DFT results

When LaNiAlN [P4/nmm, no. 129] is calculated with r2SCAN, the colour CIELAB (L*) is 63, the colour CIELAB (a*) is 0.00, the colour CIELAB (b*) is -2 and the colour CIELAB (C*) is 2.

When Rb$_3$LiPu$_2$S$_6$ [C2/m, no. 12] is calculated with r2SCAN+rVV10, the magnetic moment is 0.67 μB per atom.